Simulation summary

compound; space group; system; method; remark; result
Ag₂Ni₃Zn; P4/mmm; -; r2SCAN+rVV10; -; volume 13 Å^3/atom
Rh3Al5; P-6m2; -; LDA; doubtful; mean density of states in a window of roughly ±0.2 eV centred on EF 0.528 states/eV per atom
ordered In₀.₆₂₅Al₀.₃₇₅P; Cm; -; PBEsol; without LO-TO splitting; highest phonon wavenumber at q = 0 (without LO–TO splitting) 429 1/cm
Ta₄Au; Fmmm; -; r²SCAN; -; "length of lattice vector a 3.432 Å; unit cell dimension b 4.557 Å; cell parameter along the c axis 22.78 Å; density 17.17 g/cm^3; nearest-neighbor distance averaged over all atoms 2.836 Å; d_min(Ta–first shell) 2.832 Å"
TiW; Pmm2; -; EAM (force field); -; volume 17 Å^3/atom
orthorhombic silver aluminate; -; uniaxial strain ε = +1.5% along [001]; GW (G0W0@PBEsol); -; computed minimum direct band gap 2.450 eV
KRbAg₂O₄; Amm2; under an applied pressure of 10 GPa; HSE06; -; computed minimum direct band gap 2.646 eV
CdHgZn₂Se₄; P3m1; under an applied pressure of 2 GPa; PET-OMat-S (machine-learned potential); -; volume 26 Å^3/atom